Calculated properties

[DFT-r2SCAN] Al5Cu4Sr2 (Fmmm): ε_2 at 3 eV excluding the intraband (Drude) term = 11, ε_2 at 5 eV excluding the intraband (Drude) term = 4.7
[DFT-r2SCAN] Ga8Au3Mg3 (Immm): ε_2 at 3 eV excluding the intraband (Drude) term = 18, ε_2 at 5 eV excluding the intraband (Drude) term = 4.1
[DFT-r2SCAN] Ga4Cu3PdCa2 (P-4m2): ε_2 at 3 eV excluding the intraband (Drude) term = 4.4, ε_2 at 5 eV excluding the intraband (Drude) term = 6.0
[DFT-r2SCAN] Au4Ba (I4/mmm): ε_2 at 3 eV excluding the intraband (Drude) term = 11, ε_2 at 5 eV excluding the intraband (Drude) term = 5.4
[DFT-r2SCAN] CoGe (P63/mmc): ε_2 at 3 eV excluding the intraband (Drude) term = 9.6, ε_2 at 5 eV excluding the intraband (Drude) term = 17
[r²SCAN+rVV10] YRhBi2 (P4/nmm): ε_2 at 3 eV excluding the intraband (Drude) term = 10, ε_2 at 5 eV excluding the intraband (Drude) term = 7.5
[DFT-r2SCAN] WNiIr2 (Pmmm): ε_2 at 3 eV excluding the intraband (Drude) term = 29, ε_2 at 5 eV excluding the intraband (Drude) term = 9.4
[DFT-r2SCAN] AgPtSb (F-43m): ε_2 at 3 eV excluding the intraband (Drude) term = 9.8, ε_2 at 5 eV excluding the intraband (Drude) term = 5.2
[DFT-r2SCAN] AuCuBaP (P4/nmm): ε_2 at 0.5 eV excluding the intraband (Drude) term = 34, ε_2 at 0.75 eV excluding the intraband (Drude) term = 11, ε_2 at 1 eV excluding the intraband (Drude) term = 9.1, ε_2 at 1.25 eV excluding the intraband (Drude) term = 7.7, ε_2 at 1.5 eV excluding the intraband (Drude) term = 7.9, ε_2 at 2 eV excluding the intraband (Drude) term = 7.6
[DFT-r2SCAN] FeSc3Ca (Pm-3m): ε_2 at 3 eV excluding the intraband (Drude) term = 9.8, ε_2 at 5 eV excluding the intraband (Drude) term = 4.7
[DFT-r2SCAN] Ni2Zr3Si3 (Cmcm): ε_2 at 3 eV excluding the intraband (Drude) term = 14, ε_2 at 5 eV excluding the intraband (Drude) term = 10
[DFT-r2SCAN] Ga5ZnCo4 (P4/mmm): ε_2 at 3 eV excluding the intraband (Drude) term = 13, ε_2 at 5 eV excluding the intraband (Drude) term = 14
[DFT-r2SCAN] SrBa3B24 (P4/mmm): ε_2 at 3 eV excluding the intraband (Drude) term = 5.6, ε_2 at 5 eV excluding the intraband (Drude) term = 7.5
[DFT-r2SCAN] AlZn3Mg (P21/m): ε_2 at 3 eV excluding the intraband (Drude) term = 11, ε_2 at 5 eV excluding the intraband (Drude) term = 1.9
[r²SCAN+rVV10] BiY8Sb3Te4 (R-3m): ε_2 at 0.5 eV excluding the intraband (Drude) term = 3.0, ε_2 at 0.75 eV excluding the intraband (Drude) term = 1.4, ε_2 at 1 eV excluding the intraband (Drude) term = 0.77, ε_2 at 1.25 eV excluding the intraband (Drude) term = 0.64, ε_2 at 1.5 eV excluding the intraband (Drude) term = 2.2, ε_2 at 2 eV excluding the intraband (Drude) term = 4.7
[DFT-r2SCAN] CaAuGe (Pnma): ε_2 at 3 eV excluding the intraband (Drude) term = 16, ε_2 at 5 eV excluding the intraband (Drude) term = 6.4